Simulation summary

Formula & Space group & Theory & Result \\
\hline
BaTe$_{2}$O$_{7}$ & Imma, No. 74 & r2SCAN & formation energy from the elements -1.48 eV/atom \\
NbIrBe & P$\bar{6}$2m, No. 189 & r2SCAN & volumetric mass density 12.24 g/cc; decomposition energy ΔE$_{d}$ (compound minus competing phases) -71 meV/atom; cohesive energy 6.42 eV/atom; electronic DOS g(E$_{F}$) 0.50 per eV per atom \\
Rb$_{5}$S$_{2}$Cl & P2$_{1}$/c, No. 14 & DD-RSH-CAM with spin-orbit coupling & offset of the lowest direct gap above the band gap calculated with DD-RSH-CAM 0.02 eV \\
Sr4FeO5 & P21/m & r²SCAN+U & volumetric mass density 4.92 g/cc; decomposition energy ΔE$_{d}$ (compound minus competing phases) 43 meV/atom \\
K$_{3}$P (potassium phosphide) & P6$_{3}$/mmc, No. 194 & r²SCAN+rVV10 & modulus of elasticity in shear 8 GPa; Young's modulus of elasticity 21 GPa \\
alpha-zirconium diantimonide & - & r2SCAN & magnetic moment per atom 0.00 μ_B/atom \\
SbI & C2/m & rev-vdW-DF2 & magnetic moment per atom 0.00 μ_B/atom \\
Rb$_{2}$MnCrO$_{4}$ & Pc, No. 7 & r2SCAN & volume per atom 17.4 Å3/atom \\
LaPt4Cd & P63mc & r2SCAN & formation energy from the elements -0.79 eV/atom \\
Pt$_{2}$Si$_{3}$ & P6$_{3}$/mmc, No. 194 & r2SCAN & volume per atom 15.9 Å3/atom \\
CsLi3Te2 & P4/nmm & HSE06 & calculated min. direct gap 3.06 eV \\
Cs$_{3}$CuO$_{3}$ & Cmcm, No. 63 & r²SCAN+rVV10 & volumetric mass density 5.01 g/cc; decomposition energy ΔE$_{d}$ (compound minus competing phases) 34 meV/atom; cohesive energy 3.33 eV/atom \\